Relaxed structures from a DFT study of interstitial H near the interface of pseudomorphic In0.5Ga0.5As on InP(001)

They can include metastable forms and reference structures, such as a clean host or a free molecule. Learned potentials proposed many of the starting structures, and made any amorphous part.

A periodic cell (As56Ga24HIn72P40, net moment 1 μB), relaxed in r2SCAN:
193
Lattice="11.8138 0 0 0 11.8138 0 0 0 35.5036" pbc="T T T"
As 4.372 1.575 0.775
As 10.279 1.575 0.779
As 1.531 4.342 0.776
As 7.438 4.34 0.775
As 4.37 7.48 0.782
As 10.279 7.482 0.775
As 1.53 10.248 0.776
As 7.437 10.248 0.776
In 5.904 0.004 2.212
In 11.812 0.003 2.214
Ga 2.951 2.958 2.248
Ga 8.857 2.958 2.25
In 5.905 5.909 2.215
In 11.811 5.911 2.212
Ga 8.858 8.864 2.248
Ga 2.949 8.865 2.251
As 1.6 1.463 3.693
As 7.506 1.463 3.693
As 4.302 4.451 3.694
As 10.209 4.452 3.693
As 1.599 7.37 3.694
As 7.507 7.37 3.693
As 4.302 10.359 3.693
As 10.209 10.358 3.694
In 5.904 2.956 5.143
In 11.811 2.957 5.142
In 5.904 8.864 5.142
In 11.81 8.864 5.144
Ga 2.95 0.004 5.17
Ga 8.857 0.003 5.17
Ga 2.95 5.91 5.17
Ga 8.858 5.91 5.17
As 4.315 1.481 6.621
As 10.222 1.481 6.62
As 1.585 4.433 6.62
As 7.492 4.433 6.62
As 4.315 7.388 6.62
As 10.222 7.388 6.621
As 1.585 10.34 6.62
As 7.492 10.339 6.62
In 5.903 0.003 8.094
In 11.81 0.003 8.094
Ga 2.95 2.956 8.076
Ga 8.857 2.956 8.076
In 5.904 5.91 8.094
In 11.81 5.91 8.094
Ga 2.95 8.864 8.076
Ga 8.857 8.863 8.076
As 1.593 1.488 9.548
As 7.5 1.488 9.548
As 4.307 4.425 9.548
As 10.214 4.425 9.549
As 1.593 7.395 9.548
As 7.5 7.394 9.548
As 4.306 10.332 9.549
As 10.214 10.332 9.548
Ga 2.949 0.003 11.004
Ga 8.856 0.002 11.003
In 5.903 2.956 11.023
In 11.81 2.955 11.022
Ga 2.95 5.91 11.002
Ga 8.857 5.909 11.004
In 5.903 8.863 11.021
In 11.81 8.863 11.023
As 4.314 1.463 12.477
As 10.221 1.462 12.475
As 1.585 4.449 12.475
As 7.492 4.449 12.477
As 4.315 7.369 12.474
As 10.222 7.369 12.477
As 1.585 10.356 12.477
As 7.491 10.356 12.476
Ga 2.949 2.957 13.91
Ga 8.856 2.954 13.909
Ga 2.951 8.862 13.908
Ga 8.856 8.863 13.91
In 5.903 0.002 13.975
In 11.808 0.002 13.975
In 5.902 5.91 13.973
In 11.811 5.908 13.974
As 1.596 1.514 15.402
As 7.506 1.511 15.404
As 4.3 4.4 15.403
As 10.209 4.396 15.402
As 1.601 7.419 15.402
As 7.503 7.42 15.403
As 4.301 10.304 15.404
As 10.205 10.306 15.405
Ga 2.947 0.002 16.826
Ga 8.854 0.001 16.835
Ga 2.952 5.911 16.831
Ga 8.856 5.907 16.825
In 5.901 2.954 16.904
In 11.808 2.953 16.909
In 5.905 8.864 16.909
In 11.809 8.86 16.902
As 4.362 1.37 18.316
As 10.265 1.375 18.326
As 1.54 4.535 18.319
As 7.447 4.53 18.316
As 4.362 7.286 18.324
As 10.262 7.284 18.314
As 1.533 10.444 18.316
As 7.446 10.441 18.33
In 5.899 -0.001 19.939
In 2.948 2.946 19.866
In 8.85 2.953 19.882
In 5.918 5.916 19.923
In 11.8 5.906 19.918
In 2.954 8.877 19.871
In 8.857 8.858 19.885
In 11.807 11.811 19.933
P 1.461 1.505 21.378
P 7.37 1.5 21.39
P 4.447 4.396 21.358
P 10.341 4.404 21.379
P 1.453 7.423 21.359
P 7.374 7.408 21.391
P 4.428 10.314 21.392
P 10.338 10.313 21.39
In 2.957 0.019 22.835
In 2.886 5.846 22.759
In 8.873 5.917 22.834
In 11.784 2.93 22.887
In 5.904 2.959 22.893
In 5.859 8.817 22.926
In -0.001 8.864 22.893
In 8.842 11.801 22.851
P 4.424 1.477 24.347
P 1.447 4.409 24.327
P 7.417 4.434 24.333
P 10.333 7.382 24.347
P 1.47 10.38 24.334
P 10.311 1.456 24.351
P 7.375 10.337 24.351
P 4.141 7.101 24.626
H 3.302 6.264 25.479
In 5.92 0.018 25.824
In 11.807 0.018 25.835
In 2.954 2.967 25.823
In 8.871 2.954 25.834
In 0.006 5.914 25.823
In 8.871 8.88 25.823
In 5.999 5.852 25.894
In 2.891 8.961 25.895
P 1.478 1.489 27.306
P 7.385 1.487 27.313
P 4.444 4.408 27.332
P 10.344 4.44 27.306
P 1.446 7.403 27.332
P 7.412 7.405 27.323
P 10.342 10.347 27.313
P 4.446 10.374 27.323
In 2.948 0.019 28.801
In 8.86 0.006 28.788
In 5.903 2.936 28.812
In 0.001 2.961 28.788
In 2.956 5.916 28.779
In 8.873 5.908 28.801
In 5.904 8.865 28.79
In 11.789 8.863 28.812
P 4.421 1.481 30.289
P 10.331 1.492 30.262
P 1.485 4.431 30.26
P 7.39 4.424 30.265
P 4.423 7.397 30.261
P 10.321 7.394 30.289
P 1.478 10.336 30.265
P 7.388 10.335 30.264
In 11.811 0.008 31.723
In 0.004 5.909 31.727
In 5.907 5.911 31.72
In 5.908 11.809 31.733
In 2.949 2.964 31.768
In 8.861 2.958 31.764
In 2.951 8.867 31.761
In 8.849 8.868 31.774
P 1.467 1.46 33.221
P 7.378 1.457 33.22
P 4.436 4.462 33.22
P 10.343 4.457 33.221
P 1.472 7.366 33.22
P 7.37 7.363 33.225
P 4.433 10.36 33.225
P 10.341 10.368 33.221
In 2.95 0.005 34.726
In 8.859 0.006 34.729
In 5.905 2.958 34.671
In 11.811 2.957 34.676
In 2.953 5.913 34.728
In 8.859 5.91 34.726
In 5.901 8.861 34.679
In 11.812 8.865 34.671

A periodic cell (As56Ga24HIn72P40, charge +1), relaxed in HSE06:
193
Lattice="11.8138 0 0 0 11.8138 0 0 0 35.5036" pbc="T T T"
As 4.383 1.559 0.76
As 10.284 1.558 0.759
As 1.535 4.335 0.761
As 7.442 4.335 0.76
As 4.382 7.466 0.762
As 10.293 7.469 0.768
As 1.532 10.238 0.768
As 7.444 10.248 0.759
Ga 2.959 2.947 2.24
Ga 8.864 2.947 2.24
In 0.009 5.902 2.213
In 5.913 5.901 2.209
Ga 2.957 8.851 2.244
Ga 8.863 8.858 2.24
In 0.002 11.811 2.209
In 5.913 11.81 2.21
As 1.601 1.458 3.683
As 7.508 1.458 3.685
As 4.312 4.442 3.682
As 10.219 4.442 3.682
As 1.602 7.363 3.688
As 7.508 7.365 3.683
As 4.312 10.349 3.682
As 10.218 10.35 3.683
In 0.002 2.951 5.14
In 5.909 2.951 5.141
In 0.002 8.858 5.141
In 5.909 8.857 5.14
Ga 2.958 5.902 5.167
Ga 8.863 5.904 5.164
Ga 2.956 11.81 5.164
Ga 8.863 11.811 5.165
As 4.323 1.475 6.614
As 10.23 1.476 6.614
As 1.585 4.428 6.615
As 7.492 4.429 6.614
As 4.324 7.382 6.615
As 10.23 7.383 6.614
As 1.585 10.336 6.614
As 7.492 10.335 6.614
In 0.001 -0.001 8.091
In 5.907 -0.001 8.091
Ga 2.954 2.952 8.075
Ga 8.861 2.953 8.074
In 0.001 5.906 8.091
In 5.908 5.906 8.092
Ga 2.954 8.86 8.074
Ga 8.861 8.86 8.074
As 1.591 1.485 9.546
As 7.498 1.485 9.546
As 4.314 4.424 9.546
As 10.22 4.424 9.546
As 1.591 7.392 9.546
As 7.498 7.392 9.546
As 4.314 10.331 9.546
As 10.22 10.331 9.546
Ga 2.952 0.002 11.003
Ga 8.859 0.002 11.003
In 5.905 2.955 11.021
In 11.812 2.955 11.02
Ga 2.952 5.909 11.003
Ga 8.858 5.909 11.003
In 5.905 8.862 11.02
In 11.812 8.862 11.02
As 4.319 1.465 12.478
As 10.226 1.465 12.478
As 1.581 4.448 12.478
As 7.488 4.449 12.477
As 4.319 7.372 12.478
As 10.225 7.372 12.477
As 1.581 10.356 12.477
As 7.488 10.355 12.478
Ga 2.95 2.957 13.913
Ga 8.857 2.958 13.912
Ga 2.95 8.866 13.911
Ga 8.857 8.864 13.913
In 5.903 0.003 13.971
In 11.81 0.004 13.972
In 5.903 5.91 13.972
In 11.809 5.91 13.97
As 1.593 1.513 15.41
As 7.499 1.513 15.406
As 4.304 4.405 15.409
As 10.21 4.405 15.409
As 1.59 7.421 15.405
As 7.499 7.419 15.409
As 4.303 10.312 15.409
As 10.211 10.312 15.409
Ga 2.948 0.006 16.837
Ga 8.854 0.007 16.834
Ga 2.945 5.916 16.831
Ga 8.854 5.912 16.837
In 5.902 2.958 16.903
In 11.807 2.959 16.904
In 5.901 8.867 16.904
In 11.808 8.866 16.904
As 4.362 1.389 18.331
As 10.265 1.389 18.329
As 1.531 4.538 18.326
As 7.439 4.531 18.331
As 4.355 7.297 18.327
As 10.267 7.295 18.331
As 1.532 10.439 18.331
As 7.438 10.442 18.329
In 5.902 0.009 19.928
In 11.804 0.008 19.922
In 2.948 2.97 19.871
In 8.852 2.959 19.882
In 5.891 5.912 19.918
In 11.804 5.913 19.927
In 2.947 8.87 19.88
In 8.852 8.87 19.875
P 1.46 1.519 21.367
P 7.368 1.508 21.389
P 4.428 4.416 21.386
P 10.332 4.417 21.385
P 1.465 7.411 21.383
P 7.357 7.416 21.367
P 4.428 10.327 21.385
P 10.33 10.328 21.379
In 2.948 0.035 22.809
In 8.851 0.009 22.834
In 2.946 5.915 22.83
In 8.826 5.912 22.81
In 5.898 2.963 22.876
In 11.804 2.957 22.865
In 5.903 8.87 22.864
In 11.803 8.87 22.855
P 4.416 1.48 24.338
P 10.323 1.481 24.332
P 1.481 4.437 24.332
P 7.378 4.446 24.338
P 4.425 7.378 24.332
P 10.289 7.395 24.295
P 1.463 10.388 24.294
P 7.377 10.353 24.331
In 11.721 5.866 25.721
In 2.994 8.955 25.718
In 5.901 0.006 25.803
In 11.8 0.013 25.8
In 2.925 2.935 25.81
In 8.854 2.96 25.802
In 5.924 5.936 25.811
In 8.848 8.873 25.799
P 1.257 7.604 27.058
P 1.476 1.458 27.294
P 7.394 1.464 27.277
P 4.477 4.384 27.271
P 10.335 4.425 27.295
P 7.401 7.382 27.293
P 4.436 10.34 27.294
P 10.311 10.364 27.279
H 2.096 6.773 27.841
In 11.809 2.925 28.747
In 5.934 8.864 28.747
In 8.853 0.006 28.777
In 5.955 2.905 28.78
In 8.864 5.9 28.777
In 11.74 8.934 28.815
In 2.959 11.809 28.778
In 3.317 5.54 29.154
P 10.337 1.48 30.248
P 7.391 10.324 30.248
P 4.431 1.476 30.252
P 1.451 4.358 30.308
P 7.397 4.416 30.251
P 4.485 7.419 30.304
P 10.334 7.381 30.253
P 1.492 10.326 30.253
In 0 5.925 31.743
In 0.001 11.808 31.715
In 5.913 11.804 31.716
In 2.964 2.89 31.81
In 8.869 2.946 31.753
In 5.968 5.896 31.77
In 2.935 8.86 31.782
In 8.864 8.86 31.753
P 1.463 1.422 33.233
P 7.384 1.449 33.199
P 4.444 4.442 33.205
P 10.349 4.444 33.204
P 1.478 7.355 33.224
P 7.409 7.369 33.233
P 4.442 10.351 33.204
P 10.347 10.353 33.201
In 0.001 2.949 34.674
In 5.918 2.942 34.667
In 2.966 5.894 34.725
In 8.881 5.896 34.731
In 5.91 8.858 34.674
In 11.811 8.862 34.672
In 2.964 11.792 34.732
In 8.864 11.809 34.71

A periodic cell (As56Ga24HIn72P40, charge +1), relaxed in HSE06:
193
Lattice="11.8138 0 0 0 11.8138 0 0 0 35.5036" pbc="T T T"
As 4.372 1.558 0.76
As 10.274 1.556 0.762
As 1.524 4.335 0.76
As 7.429 4.332 0.763
As 4.366 7.463 0.764
As 10.277 7.465 0.76
As 1.522 10.237 0.765
As 7.431 10.244 0.76
Ga 2.949 2.947 2.236
Ga 8.854 2.947 2.239
In 5.902 5.901 2.207
In 11.809 5.902 2.206
Ga 2.946 8.852 2.242
Ga 8.855 8.855 2.236
In 5.903 11.809 2.207
In 11.808 11.808 2.207
As 1.593 1.456 3.682
As 7.5 1.456 3.684
As 4.304 4.44 3.683
As 10.211 4.441 3.682
As 1.591 7.361 3.686
As 7.5 7.363 3.682
As 4.304 10.348 3.682
As 10.211 10.347 3.683
In 5.904 2.95 5.138
In 11.811 2.95 5.136
In 5.904 8.857 5.136
In 11.81 8.857 5.138
Ga 2.95 5.902 5.163
Ga 8.857 5.903 5.162
Ga 2.951 11.81 5.162
Ga 8.857 11.81 5.163
As 4.32 1.474 6.614
As 10.227 1.474 6.613
As 1.582 4.426 6.614
As 7.489 4.427 6.614
As 4.32 7.381 6.613
As 10.226 7.381 6.614
As 1.582 10.334 6.613
As 7.489 10.333 6.614
In 0 -0.001 8.088
In 5.906 -0.001 8.088
Ga 2.953 2.952 8.072
Ga 8.86 2.952 8.072
In -0.001 5.906 8.088
In 5.906 5.906 8.088
Ga 2.953 8.859 8.072
Ga 8.859 8.859 8.072
As 1.592 1.483 9.545
As 7.499 1.483 9.545
As 4.315 4.422 9.545
As 10.221 4.422 9.545
As 1.592 7.39 9.545
As 7.499 7.39 9.545
As 4.315 10.329 9.545
As 10.222 10.329 9.545
Ga 2.955 0.002 11
Ga 8.862 0.001 11.001
In 0.002 2.955 11.017
In 5.908 2.955 11.018
Ga 2.955 5.908 11.001
Ga 8.862 5.908 11.001
In 0.002 8.861 11.018
In 5.909 8.862 11.017
As 4.324 1.464 12.477
As 10.231 1.464 12.477
As 1.587 4.446 12.477
As 7.493 4.446 12.477
As 4.325 7.371 12.476
As 10.231 7.371 12.477
As 1.587 10.354 12.476
As 7.494 10.353 12.477
Ga 2.957 2.957 13.911
Ga 8.864 2.957 13.91
Ga 2.959 8.866 13.909
Ga 8.865 8.863 13.911
In 0.004 0.003 13.969
In 5.91 0.003 13.968
In 0.003 5.909 13.969
In 5.91 5.91 13.968
As 1.602 1.511 15.409
As 7.509 1.51 15.407
As 4.314 4.404 15.409
As 10.219 4.403 15.409
As 1.603 7.419 15.403
As 7.509 7.417 15.408
As 4.314 10.311 15.41
As 10.22 10.311 15.409
Ga 2.96 0.007 16.835
Ga 8.866 0.007 16.834
Ga 2.958 5.916 16.83
Ga 8.864 5.91 16.834
In 0.004 2.956 16.902
In 5.914 2.959 16.9
In 0.01 8.865 16.898
In 5.915 8.867 16.902
As 4.376 1.388 18.332
As 10.277 1.387 18.333
As 1.543 4.536 18.323
As 7.453 4.528 18.333
As 4.374 7.294 18.329
As 10.285 7.292 18.323
As 1.546 10.44 18.33
As 7.453 10.441 18.331
In 0.003 0.003 19.922
In 5.92 0.013 19.927
In 2.966 2.976 19.866
In 8.865 2.958 19.886
In 5.91 5.91 19.922
In 11.811 5.904 19.922
In 2.967 8.873 19.872
In 8.882 8.873 19.867
P 1.466 1.53 21.36
P 7.385 1.506 21.395
P 4.443 4.418 21.391
P 10.347 4.413 21.392
P 1.477 7.412 21.368
P 7.408 7.401 21.361
P 4.447 10.326 21.386
P 10.352 10.323 21.391
In 8.87 0.008 22.843
In 2.966 0.062 22.787
In 2.934 5.909 22.816
In 8.863 5.907 22.841
In 5.968 8.873 22.827
In 0.001 2.956 22.879
In 5.914 2.964 22.881
In 0.002 8.841 22.855
P 4.431 1.478 24.341
P 10.338 1.472 24.346
P 1.491 4.439 24.338
P 7.391 4.445 24.346
P 4.482 7.354 24.288
P 10.333 7.385 24.338
P 1.458 10.406 24.284
P 7.399 10.351 24.342
In 3.316 9.225 25.456
In -0.001 0.026 25.846
In 5.956 0.049 25.815
In 8.854 2.947 25.816
In 2.96 2.958 25.819
In 11.736 5.828 25.776
In 5.932 5.907 25.847
In 8.866 8.867 25.819
H 2.086 7.984 26.728
P 1.478 1.495 27.299
P 7.396 1.49 27.316
P 4.436 4.43 27.297
P 10.311 4.402 27.317
P 7.401 7.386 27.299
P 10.339 10.342 27.297
P 4.482 10.388 27.328
P 1.252 7.157 27.529
In 2.927 0.02 28.789
In 5.902 2.949 28.79
In 11.801 2.939 28.795
In 8.847 5.894 28.796
In 5.926 8.833 28.788
In 8.856 11.808 28.791
In 2.993 5.814 28.876
In 11.724 8.9 28.874
P 4.419 1.476 30.255
P 10.324 1.472 30.261
P 1.462 4.38 30.298
P 7.378 4.415 30.261
P 4.425 7.39 30.26
P 10.29 7.371 30.297
P 1.482 10.33 30.26
P 7.381 10.323 30.255
In 5.903 5.898 31.731
In 11.803 5.896 31.743
In 5.899 11.805 31.72
In 11.806 11.809 31.731
In 2.949 2.92 31.785
In 8.852 2.944 31.761
In 2.947 8.853 31.766
In 8.828 8.855 31.785
P 1.461 1.435 33.226
P 7.37 1.446 33.205
P 4.428 4.441 33.208
P 10.33 4.438 33.215
P 1.466 7.357 33.21
P 7.359 7.352 33.225
P 4.429 10.352 33.207
P 10.333 10.35 33.208
In 5.902 2.945 34.666
In 11.805 2.945 34.673
In 2.948 5.898 34.717
In 8.852 5.897 34.722
In 5.892 8.856 34.676
In 11.805 8.854 34.668
In 2.949 11.798 34.726
In 8.853 11.808 34.715

A periodic cell (As56Ga24HIn72P40, net moment 1 μB), relaxed in HSE06:
193
Lattice="11.8138 0 0 0 11.8138 0 0 0 35.5036" pbc="T T T"
As 4.373 1.571 0.759
As 10.277 1.569 0.758
As 1.527 4.348 0.76
As 7.432 4.344 0.76
As 4.369 7.476 0.761
As 10.28 7.478 0.759
As 1.525 10.251 0.759
As 7.435 10.254 0.758
In 5.904 0.004 2.2
In 11.809 0.004 2.2
Ga 2.95 2.959 2.233
Ga 8.856 2.956 2.233
In 5.902 5.911 2.2
In 11.81 5.913 2.202
Ga 2.947 8.864 2.234
Ga 8.856 8.866 2.232
As 1.593 1.465 3.681
As 7.5 1.464 3.683
As 4.305 4.451 3.684
As 10.212 4.451 3.682
As 1.593 7.372 3.685
As 7.5 7.372 3.681
As 4.305 10.358 3.682
As 10.212 10.358 3.683
In 5.903 2.958 5.136
In 11.809 2.958 5.134
In 5.902 8.865 5.134
In 11.809 8.866 5.136
Ga 2.949 0.005 5.16
Ga 8.856 0.004 5.162
Ga 2.949 5.911 5.162
Ga 8.856 5.911 5.16
As 4.318 1.482 6.615
As 10.225 1.482 6.616
As 1.58 4.433 6.616
As 7.487 4.434 6.615
As 4.319 7.389 6.616
As 10.225 7.389 6.615
As 1.58 10.341 6.615
As 7.487 10.34 6.615
In 5.903 0.005 8.091
In 11.81 0.004 8.091
Ga 2.949 2.958 8.075
Ga 8.856 2.958 8.075
In 5.903 5.911 8.091
In 11.809 5.911 8.091
Ga 2.949 8.865 8.075
Ga 8.856 8.865 8.075
As 1.588 1.488 9.549
As 7.494 1.488 9.549
As 4.311 4.427 9.549
As 10.217 4.428 9.549
As 1.588 7.395 9.549
As 7.495 7.395 9.549
As 4.311 10.335 9.549
As 10.218 10.334 9.549
Ga 2.949 0.005 11.008
Ga 8.856 0.004 11.008
In 5.903 2.958 11.025
In 11.81 2.957 11.024
Ga 2.95 5.911 11.008
Ga 8.856 5.911 11.008
In 5.903 8.865 11.024
In 11.81 8.865 11.026
As 4.318 1.466 12.484
As 10.226 1.466 12.483
As 1.581 4.448 12.482
As 7.487 4.45 12.484
As 4.32 7.373 12.482
As 10.225 7.373 12.484
As 1.581 10.357 12.484
As 7.488 10.356 12.483
Ga 2.949 2.958 13.922
Ga 8.857 2.958 13.921
Ga 2.951 8.865 13.92
Ga 8.856 8.865 13.922
In 5.903 0.003 13.98
In 11.81 0.005 13.981
In 5.903 5.912 13.981
In 11.809 5.909 13.979
As 1.593 1.512 15.418
As 7.501 1.511 15.414
As 4.305 4.404 15.416
As 10.213 4.402 15.417
As 1.596 7.416 15.411
As 7.5 7.419 15.418
As 4.307 10.31 15.417
As 10.213 10.31 15.416
Ga 2.95 0.004 16.849
Ga 8.856 0.005 16.848
Ga 2.949 5.912 16.85
Ga 8.857 5.91 16.849
In 5.904 2.957 16.914
In 11.81 2.957 16.921
In 0 8.861 16.91
In 5.904 8.865 16.921
As 4.365 1.387 18.338
As 10.268 1.384 18.341
As 1.536 4.532 18.342
As 7.441 4.529 18.338
As 4.361 7.293 18.342
As 10.277 7.29 18.335
As 1.538 10.43 18.335
As 7.444 10.439 18.341
In 5.904 0.008 19.943
In 2.954 2.961 19.895
In 8.853 2.957 19.897
In 5.9 5.907 19.941
In 11.809 5.911 19.948
In 2.95 8.866 19.902
In 8.869 8.867 19.888
In 11.807 11.805 19.934
P 1.47 1.489 21.372
P 7.373 1.503 21.398
P 4.431 4.415 21.399
P 10.336 4.41 21.393
P 1.467 7.409 21.399
P 7.388 7.406 21.372
P 4.435 10.324 21.393
P 10.34 10.319 21.399
In 2.954 0.015 22.847
In 8.846 5.907 22.847
In 8.856 0.005 22.857
In 11.809 2.931 22.861
In 5.902 2.959 22.894
In 2.948 5.913 22.863
In -0.001 8.862 22.894
In 5.931 8.866 22.861
P 10.324 1.48 24.343
P 1.461 4.408 24.313
P 4.455 7.398 24.312
P 10.3 7.395 24.339
P 1.464 10.377 24.339
P 7.379 10.353 24.343
P 4.417 1.48 24.35
P 7.379 4.446 24.35
In 5.907 0.016 25.822
In 11.794 0.018 25.834
In 2.943 2.966 25.828
In 8.845 2.954 25.822
In 11.72 5.842 25.759
In 5.895 5.917 25.828
In 8.843 8.88 25.833
In 3.02 8.955 25.757
H 2.638 6.225 26.168
P 1.788 7.073 26.991
P 1.471 1.484 27.302
P 7.391 1.469 27.302
P 4.456 4.406 27.312
P 10.308 4.425 27.317
P 7.375 7.388 27.302
P 10.334 10.342 27.299
P 4.438 10.368 27.316
In 0.029 8.829 28.739
In 2.941 0.014 28.796
In 5.925 2.936 28.778
In 11.81 2.955 28.777
In 8.846 5.92 28.796
In 5.905 8.864 28.777
In 8.865 11.809 28.781
In 3.021 5.84 28.878
P 4.425 1.491 30.259
P 10.33 1.488 30.254
P 1.462 4.413 30.283
P 7.382 4.423 30.259
P 4.436 7.41 30.282
P 10.326 7.398 30.256
P 1.476 10.334 30.254
P 7.385 10.332 30.254
In -0.001 0.004 31.712
In 5.903 0.002 31.713
In 8.859 2.958 31.75
In 5.914 5.909 31.729
In 11.795 5.92 31.722
In 2.95 2.946 31.765
In 2.941 8.879 31.76
In 8.854 8.861 31.75
P 1.464 1.456 33.217
P 7.375 1.459 33.203
P 4.431 4.455 33.209
P 10.336 4.454 33.212
P 1.466 7.368 33.207
P 7.375 7.368 33.218
P 4.434 10.365 33.212
P 10.338 10.363 33.202
In 2.95 0.003 34.712
In 8.857 0.004 34.703
In 5.904 2.956 34.658
In 11.81 2.959 34.663
In 2.948 5.912 34.708
In 8.857 5.91 34.713
In 5.9 8.864 34.664
In 11.807 8.867 34.657

A periodic cell (As56Ga24HIn72P40, net moment 1 μB), relaxed in HSE06:
193
Lattice="11.8138 0 0 0 11.8138 0 0 0 35.5036" pbc="T T T"
As 4.391 1.549 0.764
As 10.292 1.551 0.76
As 1.545 4.327 0.759
As 7.453 4.325 0.764
As 4.389 7.457 0.76
As 10.309 7.464 0.775
As 1.539 10.221 0.775
As 7.452 10.238 0.76
Ga 2.967 2.94 2.234
Ga 8.871 2.938 2.238
In 0.022 5.893 2.209
In 5.92 5.893 2.201
Ga 2.965 8.838 2.242
Ga 8.873 8.851 2.236
In 0.01 11.802 2.202
In 5.922 11.8 2.205
As 7.514 1.45 3.688
As 1.606 1.451 3.682
As 4.319 4.437 3.684
As 10.226 4.436 3.683
As 1.61 7.353 3.695
As 7.513 7.358 3.682
As 4.319 10.342 3.683
As 10.225 10.346 3.686
In 0.009 2.944 5.135
In 5.915 2.945 5.136
In 0.008 8.852 5.136
In 5.915 8.851 5.136
Ga 2.965 5.895 5.168
Ga 8.869 5.899 5.16
Ga 2.961 11.805 5.16
Ga 8.869 11.806 5.165
As 4.327 1.472 6.615
As 10.235 1.473 6.617
As 1.589 4.422 6.617
As 7.496 4.425 6.614
As 4.329 7.379 6.618
As 10.234 7.379 6.615
As 1.589 10.331 6.615
As 7.496 10.33 6.616
Ga 2.957 2.948 8.074
Ga 8.864 2.95 8.073
In 0.004 5.902 8.089
In 5.912 5.902 8.09
Ga 2.958 8.857 8.074
Ga 8.864 8.856 8.074
In 0.004 11.809 8.09
In 5.911 11.809 8.089
As 1.592 1.483 9.547
As 7.499 1.483 9.546
As 4.315 4.422 9.547
As 10.222 4.423 9.547
As 1.592 7.39 9.547
As 7.499 7.39 9.547
As 4.315 10.33 9.547
As 10.222 10.33 9.547
Ga 2.953 0.002 11.003
Ga 8.86 0.001 11.004
In 0 2.954 11.021
In 5.906 2.953 11.021
Ga 2.953 5.908 11.005
Ga 8.859 5.908 11.003
In -0.001 8.861 11.021
In 5.906 8.86 11.021
As 4.317 1.466 12.478
As 10.225 1.466 12.479
As 1.58 4.449 12.479
As 7.487 4.45 12.477
As 4.318 7.373 12.479
As 10.223 7.373 12.477
As 1.58 10.358 12.476
As 7.487 10.356 12.479
Ga 2.949 2.959 13.916
Ga 8.855 2.96 13.914
Ga 2.948 8.869 13.913
Ga 8.855 8.865 13.916
In 5.901 0.004 13.974
In 11.81 0.005 13.976
In 5.902 5.912 13.975
In 11.806 5.912 13.972
As 1.59 1.516 15.411
As 7.495 1.517 15.405
As 4.301 4.408 15.409
As 10.207 4.409 15.41
As 1.584 7.428 15.402
As 7.496 7.422 15.411
As 4.3 10.316 15.41
As 10.209 10.314 15.409
Ga 2.945 0.011 16.844
Ga 8.85 0.011 16.835
Ga 2.938 5.923 16.828
Ga 8.85 5.916 16.844
In 5.899 2.961 16.908
In 11.805 2.964 16.909
In 5.896 8.87 16.909
In 11.804 8.87 16.912
As 4.358 1.395 18.334
As 10.259 1.394 18.326
As 7.434 4.535 18.334
As 1.525 4.551 18.322
As 4.343 7.302 18.323
As 10.262 7.301 18.335
As 1.527 10.446 18.334
As 7.433 10.449 18.325
In 5.899 0.013 19.935
In 11.797 0.018 19.929
In 2.945 2.987 19.872
In 8.848 2.962 19.889
In 5.874 5.915 19.919
In 11.801 5.921 19.937
In 2.94 8.874 19.891
In 8.843 8.878 19.882
P 1.449 1.544 21.353
P 7.363 1.513 21.39
P 4.422 4.422 21.393
P 10.327 4.422 21.382
P 1.459 7.418 21.39
P 7.332 7.427 21.354
P 4.423 10.332 21.382
P 10.322 10.337 21.377
In 8.846 0.015 22.847
In 2.944 0.062 22.793
In 8.799 5.917 22.794
In 5.895 2.966 22.892
In 11.803 2.973 22.881
In 2.939 5.921 22.851
In 5.888 8.871 22.88
In 11.793 8.881 22.868
P 4.41 1.481 24.338
P 10.32 1.491 24.332
P 1.476 4.447 24.35
P 7.378 4.453 24.338
P 4.416 7.383 24.349
P 10.249 7.4 24.262
P 1.458 10.428 24.261
P 7.368 10.357 24.332
In 11.694 5.9 25.708
In 2.961 8.982 25.705
In 5.895 0.009 25.817
In 11.801 0.022 25.807
In 2.949 2.955 25.835
In 8.852 2.966 25.817
In 5.905 5.911 25.836
In 8.838 8.873 25.806
P 1.134 7.728 26.945
P 1.477 1.467 27.297
P 7.391 1.468 27.283
P 4.497 4.364 27.301
P 10.347 4.43 27.297
P 7.391 7.381 27.297
P 4.432 10.33 27.296
P 10.287 10.389 27.27
H 2.006 6.851 27.776
In 8.843 0.017 28.777
In 0.015 2.944 28.779
In 5.948 2.912 28.788
In 8.866 5.901 28.777
In 5.914 8.844 28.778
In 11.719 8.955 28.79
In 2.959 11.808 28.778
In 3.141 5.713 28.971
P 10.351 7.375 30.25
P 1.497 10.311 30.25
P 7.401 10.315 30.25
P 4.441 1.46 30.259
P 10.346 1.471 30.251
P 1.493 4.336 30.33
P 7.413 4.406 30.258
P 4.507 7.378 30.325
In 0.025 5.891 31.72
In 8.872 8.842 31.749
In 0.017 11.8 31.712
In 5.921 11.789 31.716
In 2.972 2.882 31.805
In 8.885 2.939 31.753
In 5.974 5.886 31.763
In 2.968 8.835 31.757
P 1.479 1.401 33.247
P 7.393 1.44 33.202
P 4.458 4.428 33.212
P 10.362 4.439 33.211
P 1.486 7.347 33.213
P 7.428 7.351 33.244
P 4.448 10.339 33.211
P 10.355 10.343 33.199
In 0.014 2.936 34.664
In 5.926 2.933 34.665
In 2.974 5.886 34.708
In 8.899 5.888 34.733
In 0.011 8.849 34.659
In 5.923 8.844 34.663
In 2.972 11.774 34.735
In 8.874 11.799 34.703
